PBE0-D3(BJ)//ωB97X-D3(BJ) predicts that the gas-phase dissociative ionization e⁻ + SnEt3 → SnEt2⁺ + C2H5 + 2 e⁻ (remark: not checked against measurements) has a thermochemical reaction threshold ΔE(0 K) of 8.77 eV.
B2GP-PLYP-D3(BJ)//ωB97X-D3(BJ) predicts that ion-pair production in the gas phase (e + Ir(SiH₃)(CO)₂ → CO⁺ + Ir(SiH₃)(CO)⁻ + e) (remark: not checked against measurements; includes a large, rough spin-orbit shift) has a thermochemical reaction threshold ΔE(0 K) of 14.19 eV.
r²SCAN-D4//ωB97X-D3(BJ) gives the reaction V(O)H(g) + e⁻ → VO⁺(g) + H(g) + 2e⁻ (remark: not checked against measurements) a thermochemical reaction threshold ΔE(0 K) of 10.00 eV.
r²SCAN-D4//ωB97X-D3(BJ) predicts that the gas-phase dissociative ionization e⁻ + GaBr3(py) → GaBr2(py) + Br⁺ + 2 e⁻ (py: pyridine) (remark: not checked against measurements) has a thermochemical reaction threshold ΔE(0 K) of 15.60 eV.